Task: estimate the RPBE result for substitutional Co on Al sites at the RuAl(110)/TiN(111) interface (N-terminated TiN) (one solute atom per 1.64 nm², with TiN strained 1.7% and -1.2% to fit a 13:21 surface-cell match at 11.3° rotation) (remark: not checked against measurements; an idealized interface, with no sites tried inside the TiN).
Answer: lowest segregation energy, referenced to a substitutional site in bulk RuAl (negative values favour segregation) -0.12 eV